Within harmonic transition-state theory on RPBE//rev-vdW-DF2, the RuHCl3* + H* → RuCl3* + H2* step on the (0001) surface of Ru (remark: only an estimate, as no saddle converged; further bonds break past the saddle) is found to have a log10 of the forward rate constant in s⁻¹ at 200 °C, per site at unit coverages of 4.4, a log10 of the forward rate constant in s⁻¹ at 300 °C, per site at unit coverages of 6.5, a log10 of the forward rate constant in s⁻¹ at 400 °C, per site at unit coverages of 8.0 and a log10 of the reverse rate coefficient in s⁻¹ per surface site at 300 °C, for unit coverages of the reacting species of 12.1.

Within harmonic transition-state theory on r2SCAN+rVV10//rev-vdW-DF2, the reaction MoCl4* + Al* → MoCl3* + AlCl* on Mo(111) (remark: the same calculation in rev-vdW-DF2 missed its lab check on barriers; only an estimate, as no saddle converged) is found to have a log10 of the forward rate constant in s⁻¹ at 200 °C, per site at unit coverages of 5.7, a log10 of the forward rate constant in s⁻¹ at 300 °C, per site at unit coverages of 7.1, a log10 of the forward rate constant in s⁻¹ at 400 °C, per site at unit coverages of 8.1 and a log10 of the reverse rate coefficient in s⁻¹ per surface site at 300 °C, for unit coverages of the reacting species of -9.1.